Simulation summary

| compound | system | method | remark | O–Ge stretching force constant for the 2 nearest Ge atoms among the neighbors of O and of its initial site [eV/Å²] | radial force constant for the 3rd shortest O–Ge contact (counting Ge atoms neighbouring O or its unrelaxed site) [eV/Å²] | longitudinal spring constant between oxygen and its 4th nearest germanium atom among the neighbors of its relaxed and initial positions [eV/Å²] |
|---|---|---|---|---|---|---|
| germanium | oxygen substitutional (OGe), spin-1/2 defect with net charge -1, off-site O in a vacancy-interstitial-type geometry | DFT-HSE06 | from a small supercell, whose images affect the defect strongly; rough, as an atom is too loosely held to be harmonic | 12.1 | 0.1 | 0.2 |